Computed values

formula  space group  case  method  result
LuSi2TaO8  I-4  -1.2% biaxial strain in the (001) plane  HSE06@PBE  theoretical Eg^dir 5.630 eV
triclinic ordered Hf0.5Zr0.5Cl4  #2  -2.4% biaxial strain in the (100) plane  r2SCAN  theoretical energy band gap 3.90 eV